Si vacancy with added 2 H near the interface of HfO2/SiO2 on Si(001), 3.0 Å into the silicon from its upper (001) interface with SiO2 (interface 1) by DFT (r2SCAN) (remark: one site in one model; one charge is only metastable; the same calculation in HSE06 missed its lab check) → transition level above valence band of Si (+1/0) -0.19 eV, transition level above valence band of Si (-1/-2) 1.01 eV